Crystal & Case & Method & Remark & Spacing between cation layers 1 and 2 (counted from the surface, mean of both faces) [Å] & Spacing between cation layers 2 and 3 (counted from the surface, mean of both faces) [Å] \\
\hline
antipolar o-ZrO$_2$ (011) film (Pbca, freestanding, 5 cation layers thick) & indices based on a 10.1 × 5.3 × 5.1 Å unit cell, bare surfaces & r2SCAN+rVV10 & not checked against measurements & 1.651 & 1.910 \\